Computed values

Compound, Space group, System, Method, Calculated band gap [eV]
AgCo, R-3m, at 2 GPa, DFT-LDA, 0.00
CrMo2HfN4, P3m1, -, HSE06 hybrid DFT, 0.00
Al2In3B2N7, I4mm, -, TPSS, 0.00
C2H5O3Re, P2_1/c, at 4.5 GPa, SG4, 3.45
C8H16N2O8S2, P-1, at 6 GPa, HSE06+D3(BJ), 4.31
CH3Cl, Cmc2_1, at 4.5 GPa, vdW-DF3-opt2, 5.21
Be4NaAs3, P4/mmm, -, BEEF-vdW, 0.29
SrSc2HfO6, P4/mmm, -, HSEsol, 2.81